Calculated properties

wurtzite InN (P63mc), interstitial Ti; HSE06 (remark: a lower state may be missing; a further charge may be stable; this method missed its lab check); highest stable charge state 4 e; lowest thermodynamically stable charge state 0.00 e